First-principles data

compound; symmetry; system; functional; result
orthorhombic dinickel silicide; Pnma, No. 62; vacancy-assisted Cd migration, Ni sublattice, paired with V_Ni, lattice parameters b < a < c; DFT-r2SCAN; "Q_Bader(Cd), lowest-energy state 0.36 e; local magnetic moment on Cd in the most stable configuration 0 Bohr magnetons; relaxation volume Ω_rel of the lowest-energy state 5.2 Å^3; minimum Cd-Ni distance in the ground state 2.58 Å; minimum Cd-Si distance in the ground state 2.59 Å"
cubic copper; Fm3̄m, No. 225; substitutional Cd (Cd_Cu); DFT-r2SCAN; "Bader charge on Cd 0.19 e; local magnetic moment on Cd 0 Bohr magnetons; nearest Cd–Cu separation 2.61 Å"
cubic tungsten; Im3̄m, No. 229; vacancy-assisted Cd migration, substitutional on the W site, paired with V_W; DFT-r2SCAN; "QTAIM (Bader) net atomic charge of Cd at the saddle point -0.11 e; transition-state cadmium magnetic moment 0 Bohr magnetons; saddle-point relaxation volume -1.8 Å^3; nearest cadmium-tungsten distance at the transition state 2.75 Å"